DFT results

Crystal & Space group & System & Method & Remark & Result \\
\hline
Hg2O7Sb2 & C2/c & temperature: 300 & Boltzmann equation in the hybrid HSE06 & - & mean lattice thermal conductivity in HSE06 at 300 K 2.76 W/(m K); lattice thermal conductivity in its worst direction at 300 K by the Boltzmann equation in HSE06 2.45 W/(m K); ratio of the best direction's lattice thermal conductivity to the worst's at 300 K by the Boltzmann equation in HSE06 1.36; mean width of the phonons, as a share of their frequency, in HSE06 at 300 K 2.4 %; share of the lattice thermal conductivity that is tunnelling between modes at 300 K by the Boltzmann equation in HSE06 18.13 % \\
AlRe3O12 & R3m & (11-23) surface & r²SCAN & - & surface energy 0.3 J/m2 \\
Cs2LiO4Ta & Pca21 & (101) face & r²SCAN & perhaps lowered by a distortion & surface energy 0.2 J/m2 \\
PrN & R3m & (11-20) surface & r²SCAN+rVV10 & - & surface energy 1.5 J/m2 \\
InPSi2 & P21/m & - & r²SCAN+rVV10 & - & formation energy -0.1 eV/atom \\
Ba2FHfO4Rb & I4/mcm & - & r²SCAN & - & static dielectric constant 13 \\
At6LuNa3 & C2/m & wavelength: 193 & HSE & - & refractive index at 193 nm on HSE06's bands 2.27; birefringence at 193 nm on HSE06's bands 0.202 \\
columbite-type Nb2NiO6 & - & - & r²SCAN+U, with HSE06's ε∞ & - & highest vibration at Γ, with the longitudinal shift 885 cm⁻¹; static birefringence 1.86 \\
Cd14Ga3Y2 & R-3m & - & GGA-PBEsol & - & formation energy -0.1 eV/atom \\
ordered Hf0.5Ti0.5O2 & P-1 & - & r²SCAN & - & net magnetic moment 0.0 μB/atom \\
Al2Li4Nb4O25Ti5 & Cmc21 & - & r²SCAN & - & calculated band gap 3.2 eV \\
MgN4NbTi2 & Cmmm & - & r²SCAN & - & net magnetic moment 0.0 μB/atom \\
MgO4Sc2 & Fd-3m & - & HSE & - & net magnetic moment 0.0 μB/atom \\
Ga3Si6P3N16 & P1 & - & r²SCAN & - & density 3.84 g/cm³; energy above competing phases 48 meV/atom; cohesive energy 5.32 eV/atom \\
AgLiS4SiSr & I-4 & - & HSE06+D3 & - & calculated band gap 2.9 eV \\
GaMg2 & Pnma & (210) face & r²SCAN & - & work function 3.8 eV \\
Pb3Y & Pm-3m & (111) face & r²SCAN & - & work function 3.8 eV \\
Cu3MoO6 & Ia-3 & - & r²SCAN+U & - & shear modulus 70 GPa; Young's modulus 185 GPa \\
CuMnNi6 & Fm-3m & - & r²SCAN & - & density 8.92 g/cm³; energy above competing phases 58 meV/atom; cohesive energy 4.42 eV/atom; states at Fermi level 0.93 per eV per atom \\
CoWN2 & P63/mmc & - & r²SCAN & - & net magnetic moment 0.0 μB/atom \\
Mo6S8Zr & P-1 & - & HSE & - & calculated band gap 0.9 eV \\
Cu2CdGeSe2S2 & C2 & - & r²SCAN & - & bulk modulus 70 GPa \\
N6Re2WZr & Ama2 & - & r²SCAN & - & free path beyond which half of the heat is carried at 300 K by the Boltzmann equation in r2SCAN 137.0 nm; share of the heat-carrying phonons' scattering that is by four-phonon collisions at 300 K by the Boltzmann equation in r2SCAN 1.9 % \\
AuCuDy2Sr2Te6 & P21/m & - & r²SCAN+rVV10 & 4f moments left out & net magnetic moment 0.0 μB/atom \\
Ac2BiO2 & Cmce & (312) face & r²SCAN & - & surface energy 0.7 J/m2 \\
AgHf3 & Pm-3m & (211) face & r²SCAN & - & surface energy 1.9 J/m2 \\
InLiMg2Sb4 & Pc & - & r²SCAN & - & density 4.75 g/cm³; energy above competing phases 103 meV/atom; cohesive energy 2.53 eV/atom \\
BiS2Tl & R-3m & temperature: 600, bands: hse06, carriers: electrons, doping: 19 & strained cells' levels (r²SCAN, without spin-orbit coupling) & - & electrons' deformation potential 4.2 eV \\
BiCl4Na & P21212 & - & an optimally tuned hybrid (PBE-based, with a spin-orbit correction) & - & calculated excess of the least direct gap over the band gap, by the optimally tuned hybrid 0.23 eV \\
ordered InTe0.5S2.5 & Pnma & (100) face & r²SCAN+rVV10 & - & ionization energy 6.0 eV \\
MgMo2O6 & P42/mnm & - & r²SCAN & - & net magnetic moment 0.0 μB/atom \\
Zr3N2 & R-3m & (01-18) surface & GGA-PBEsol & - & surface energy 1.9 J/m2 \\